Computed values

bilayer of GaSe-type GaInS2 (S-Ga-In-S from the bottom) on SnS2 sliding from AbC AccA to AbC BaaB stacking, sites lettered from the bottom, anions in capitals, strained to a common lattice by DFT-LDA (remark: not checked against measurements) -> peak interlayer shear stress (out of AbC AccA stacking) 375 MPa
a bilayer of H-MoSTe (Te-Mo-S from the bottom) on MoSe2 sliding from AbA BcB to AbA CaC stacking, sites lettered from the bottom, anions in capitals, strained to a common lattice by DFT-LDA (remark: not checked against measurements) -> peak interlayer shear stress (out of AbA CaC stacking) 672 MPa
an antiparallel bilayer of HfS2 sliding from AbC AcB to AbC BaC stacking, under a vertical pressure of 1 GPa, sites lettered from the bottom, anions in capitals by optB86b-vdW (remark: not checked against measurements) -> peak interlayer shear stress 365 MPa
antiparallel bilayer of GaSe-type AlSe on HfSe2 sliding from AbC AccA to AbC BaaB stacking, sites lettered from the bottom, anions in capitals, strained to a common lattice by DFT-LDA (remark: not checked against measurements) -> peak interlayer shear stress (out of AbC AccA stacking) 408 MPa
a parallel bilayer of SnS2 on ZrS2 sliding from AbC AbC to AbC BcA stacking, sites lettered from the bottom, anions in capitals, strained to a common lattice by rev-vdW-DF2 (remark: not checked against measurements) -> peak interlayer shear stress (out of AbC AbC stacking) 435 MPa
bilayer of boron phosphide on WSSe (S-W-Se from the bottom) sliding from AbA Ba to AbA Cb stacking, sites lettered from the bottom, anions in capitals, strained to a common lattice by DFT-LDA (remark: not checked against measurements) -> peak interlayer shear stress (out of AbA Cb stacking) 582 MPa
parallel bilayer WS2 on the sliding pathway with initial state AbA BcB and final state AbA CaC, under a vertical pressure of 4 GPa, sites lettered from the bottom, anions in capitals by optB86b-vdW (remark: not checked against measurements) -> peak interlayer shear stress 1173 MPa
a parallel bilayer of BN sliding from Ab Bc to Ab Ca stacking, at -2% biaxial strain, sites lettered from the bottom, anions in capitals by rev-vdW-DF2 (remark: not checked against measurements) -> peak interlayer shear stress 256 MPa